Computed values

[LAK on r2SCAN geometries] amorphous In-Ga-O with In:Ga = 3:1, O atom (bonded to 1 In and 2 Ga; 2.84 Å from the defect) at an O vacancy holding one H (charge -1; as H on metal; the missing O was bonded to 3 In and 1 Ga; nearest metals Ga at 1.3 Å, In at 1.7 Å, In at 2.6 Å, In at 2.6 Å and In at 3.7 Å) (remark: such values missed their lab check; a learned potential made the glass; metals trap two of the electrons, and in HSE06 such forms are almost never as stable as charge +1): ¹⁷O C_Q = 5.39 MHz
[r2SCAN with semicore states] underdense amorphous InGaZnO4 of density 4.75 g/cm³, O atom (bonded to 1 In, 2 Ga and 1 Zn at 1.91 to 2.25 Å), quenched, defect-free, sample ID 7 (remark: such values missed their lab check; a learned potential made the glass): ¹⁷O C_Q = -3.42 MHz
[HSE06 on r2SCAN geometries] amorphous Ga-Zn-O with Ga:Zn = 5:1, O atom (bonded to 2 Ga and 1 Zn at 1.84 to 2.01 Å), quenched, defect-free, sample ID 2 (remark: such values missed their lab check; a learned potential made the glass): ¹⁷O C_Q = 5.84 MHz
[DFT-r2SCAN] amorphous Ga-Zn-O with Ga:Zn = 1:2, O atom (bonded to 1 Ga and 3 Zn; 3.66 Å from the defect) at an O vacancy holding two H (charge 0; as two H on metals; the missing O was bonded to 2 Ga and 1 Zn; nearest metals Ga at 1.8 Å, Zn at 2.0 Å, Zn at 2.5 Å, Zn at 2.6 Å and Zn at 3.5 Å) (remark: such values missed their lab check; a learned potential made the glass; includes a lasting rearrangement of the glass; the sign means little, as η is near 1): ¹⁷O C_Q = -3.04 MHz, asymmetry parameter η of the electric field gradient tensor = 0.92
[r2SCAN with semicore states] non-crystalline In–Ga–Zn oxide with [In]:[Ga]:[Zn] = 1:3:6, O atom (bonded to 2 In and 2 Zn at 2.01 to 2.23 Å), quenched, defect-free, sample ID 1 (remark: such values missed their lab check; a learned potential made the glass): ¹⁷O C_Q = 3.21 MHz
[HSE06 on r2SCAN geometries] non-crystalline In–Ga–Zn oxide with [In]:[Ga]:[Zn] = 2:1:2, O atom (bonded to 1 In, 1 Ga and 1 Zn; 3.21 Å from the defect) at an O vacancy holding one H (charge +1; as H on metal; the missing O was bonded to 1 In, 1 Ga and 1 Zn; nearest metals Ga at 1.8 Å, Zn at 1.9 Å, In at 2.2 Å, In at 3.5 Å and Ga at 3.5 Å) (remark: such values missed their lab check; a learned potential made the glass): ¹⁷O C_Q = 4.31 MHz
[HSE06 on r2SCAN geometries] amorphous In-Zn-O with In:Zn = 2:1, O atom (bonded to 3 In; to 4 In without the defect; 2.43 Å from the defect) at an O vacancy (charge +2; the missing O was bonded to 3 In; nearest metals In at 2.2 Å, In at 2.2 Å, In at 2.8 Å, In at 3.3 Å and In at 3.6 Å) (remark: such values missed their lab check; a learned potential made the glass; includes a lasting rearrangement of the glass; the sign means little, as η is near 1): ¹⁷O C_Q = -5.13 MHz
[DFT-r2SCAN] non-crystalline In–Ga–Zn oxide with [In]:[Ga]:[Zn] = 10:1:1, O atom (bonded to 4 In; 3.68 Å from the defect) at an O vacancy holding one H (charge +1; as H on metal; the missing O was bonded to 4 In; nearest metals In at 2.2 Å, In at 2.2 Å, In at 2.3 Å, In at 2.3 Å and In at 3.4 Å) (remark: such values missed their lab check; a learned potential made the glass): ¹⁷O C_Q = 2.74 MHz, asymmetry parameter η of the electric field gradient tensor = 0.35
[LAK on r2SCAN geometries] non-crystalline In–Ga–Zn oxide with [In]:[Ga]:[Zn] = 4:2:3, O atom (bonded to 3 In; to 3 In and 1 Zn without the defect; 2.57 Å from the defect) at an O vacancy (charge +2; the missing O was bonded to 1 In, 1 Ga and 2 Zn; nearest metals Zn at 2.1 Å, In at 2.5 Å, Ga at 2.6 Å, Zn at 2.7 Å and Zn at 3.5 Å) (remark: such values missed their lab check; a learned potential made the glass; includes a lasting rearrangement of the glass): ¹⁷O C_Q = 4.23 MHz
[r2SCAN with semicore states] am-In2O3, O atom (bonded to 4 In at 2.12 to 2.22 Å) (the higher in coupling of 2 such), quenched, defect-free, sample ID 3 (remark: such values missed their lab check; a learned potential made the glass): ¹⁷O C_Q = 1.99 MHz
[DFT-r2SCAN] amorphous In-Ga-O with In:Ga = 2:1, O atom (bonded to 2 In and 1 Ga; 3.37 Å from the defect) at an O vacancy holding one H (charge -1; as H on metal; the missing O was bonded to 2 In and 1 Ga; nearest metals In at 1.4 Å, In at 1.9 Å, Ga at 2.2 Å, In at 3.4 Å and In at 3.4 Å) (remark: such values missed their lab check; a learned potential made the glass; metals trap two of the electrons, and in HSE06 such forms are almost never as stable as charge +1): ¹⁷O C_Q = 5.64 MHz, asymmetry parameter η of the electric field gradient tensor = 0.74
[LAK on r2SCAN geometries] amorphous In-Ga-Zn oxide (In:Ga:Zn = 2:3:1), O atom (bonded to 4 In; 2.93 Å from the defect) at an O vacancy (charge +2; the missing O was bonded to 2 In, 1 Ga and 1 Zn; nearest metals Ga at 1.7 Å, Zn at 2.1 Å, In at 2.4 Å, In at 2.5 Å and In at 3.5 Å) (remark: such values missed their lab check; a learned potential made the glass; includes a lasting rearrangement of the glass): ¹⁷O C_Q = 2.40 MHz